Simulation summary

At the mBJ level, ordered CuGa0.5Al0.5TeSe (C2) shows a hole mass (harmonic mean over directions) of 0.405 m_e.
According to PBEsol+U, BaPdO3 (P63mc) (remark: doubtful) has a hole mass (harmonic mean over directions) of 3.155 m_e.
According to DFT-PBEsol, ordered K0.5Rb1.5GeAs2 (Cm) has a hole mass (harmonic mean over directions) of 0.855 m_e, a shear modulus (Hill average) of 9.07 GPa, a Young's modulus (Hill average) of 23.67 GPa, a highest zone-centre vibration of the computed cell of 267.3 cm⁻¹, an energy of mixing from Rb2GeAs2 and K2GeAs2 in the Ibam structure of 1.874 meV/atom and a Poisson's ratio (Hill average) of 0.304.
At the DFT-PBEsol level, ordered Hg0.25Mg0.75S0.5Te0.5 (R3m) (remark: doubtful: the gap is so narrow that the bands may be inverted) shows a hole mass (harmonic mean over directions) of 0.146 m_e.
At the DFT-r2SCAN level, ordered Al0.25Ga0.75OF (P-6m2) shows a hole mass (harmonic mean over directions) of 2.379 m_e, a shear modulus (Hill average) of 70.41 GPa, a Young's modulus (Hill average) of 185.9 GPa, an elastic constant C11 of 282.3 GPa, an elastic constant C12 of 184.4 GPa and an elastic constant C13 of 46.42 GPa.
According to DFT-PBEsol, Mn3HgTe4 (P1) (remark: doubtful) has a hole mass (harmonic mean over directions) of 0.986 m_e.
According to AM05, ordered BaTe0.25Se0.75 (R-3m) has a hole mass (harmonic mean over directions) of 0.596 m_e.
At the DFT-r2SCAN level, ordered PbZnSe1.5Te0.5 (Cm) shows a hole mass (harmonic mean over directions) of 0.916 m_e.